compound  symmetry  functional  remark  bulk modulus [GPa]
Hf3Zr3Ir4Cu2  C2/m  SevenNet-0 (machine-learned potential)  doubtful: it relaxed to a cell whose proportions differ from the given one's by over 8%  154